Calculated properties

According to TM, the (11-20) rhombohedral La2SbSe surface (R-3m) (11.1 Å film) has a mean density of states in a window of roughly ±0.2 eV centred on EF of 0.528 states/eV per atom.
At the r2SCAN+SOC level, the (11-20) hexagonal YCuP surface (P-6m2) (9.7 Å film) shows a mean density of states in a window of roughly ±0.2 eV centred on EF of 0.563 states/eV per atom.
At the LDA level, tetragonal Ti5CN4 (I4/mmm) shows a mean density of states in a window of roughly ±0.2 eV centred on EF of 0.383 states/eV per atom.
At the r²SCAN level, the (110) tetragonal WPtNi surface (I4mm) (3.8 Å film) shows a mean density of states in a window of roughly ±0.2 eV centred on EF of 0.991 states/eV per atom.
At the GGA-PBEsol level, Zr3Pt2PdZn3 (P-62m) shows a mean density of states in a window of roughly ±0.2 eV centred on EF of 0.627 states/eV per atom, an isotropic shear modulus μ (Hill approximation) of 41.78 GPa, an aggregate Young's modulus Y (VRH) of 114.9 GPa, a second-order elastic constant C11 of 227.2 GPa, a second-order elastic constant C12 of 122.8 GPa and a second-order elastic constant C13 of 143.8 GPa.
At the HSE06 level, the (11-20) hexagonal BaCaNi4Ge2 surface (P-6m2) (10.2 Å film) (remark: doubtful) shows a mean density of states in a window of roughly ±0.2 eV centred on EF of 0.472 states/eV per atom.
At the r²SCAN level, orthorhombic W3Mo2 (Fmmm) shows a mean density of states in a window of roughly ±0.2 eV centred on EF of 0.468 states/eV per atom.
According to r²SCAN, the (110) cubic Mn2CoZn surface (F-43m) (4.0 Å film) (remark: doubtful) has a mean density of states in a window of roughly ±0.2 eV centred on EF of 0.711 states/eV per atom and a spin polarization around the Fermi energy of -41.00 %.
At the r²SCAN level, the (10-10) surface of Ca2HfIr3 (P63/mmc) (14.7 Å film) (remark: doubtful) shows a mean density of states in a window of roughly ±0.2 eV centred on EF of 0.636 states/eV per atom.
According to GGA-PBEsol, the (100) monoclinic Sc5SbSe5 surface (C2/m) (11.5 Å film) has a mean density of states in a window of roughly ±0.2 eV centred on EF of 0.503 states/eV per atom.
According to r²SCAN, the (001) orthorhombic ZrMoSi surface (Pnma) (12.3 Å film) has a mean density of states in a window of roughly ±0.2 eV centred on EF of 0.575 states/eV per atom.
According to optPBE-vdW, the (010) monoclinic TiAg2Cu3Al4 surface (Cm) (6.2 Å film) has a mean density of states in a window of roughly ±0.2 eV centred on EF of 0.508 states/eV per atom.